{"compound": "tetragonal AuK2Cl4", "space_group": "#123", "method": "r2SCAN+rVV10", "unsigned quadrupole coupling constant (QCC) of Cl [MHz]": 32.8, "highest nuclear quadrupole resonance frequency of chlorine [MHz]": 16.4}
{"compound": "MnInF3", "space_group": "Ama2", "method": "r2SCAN+U", "unsigned quadrupole coupling constant (QCC) of In [MHz]": 232, "highest nuclear quadrupole resonance frequency of indium [MHz]": 37.8}
{"compound": "trigonal Cr2SrCs3Br9", "space_group": "#164", "method": "r2SCAN+U+rVV10", "unsigned quadrupole coupling constant (QCC) of Cr [MHz]": 0.162, "highest nuclear quadrupole resonance frequency of chromium [MHz]": 0.081}
{"compound": "hexagonal Al3ZnTa2", "space_group": "#194", "method": "r²SCAN", "unsigned quadrupole coupling constant (QCC) of Zn [MHz]": 6.40, "highest nuclear quadrupole resonance frequency of zinc [MHz]": 1.92, "main component V_zz of the EFG tensor at Al [×10²¹ V/m²]": 0.25, "EFG asymmetry parameter η at the Al site": 0.50, "unsigned quadrupole coupling constant (QCC) of Al [MHz]": 0.888, "highest nuclear quadrupole resonance frequency of aluminum [MHz]": 0.255}